Crystal, Space group, Theory, Remark, ΔEf [eV atom⁻¹]
WMoRu5Ir, C2, SOGGA11, doubtful: it includes the strain energy of another functional's geometry, -0.16
Nb8Pt, Fmmm, hybrid DFT (HSE06), -, -0.21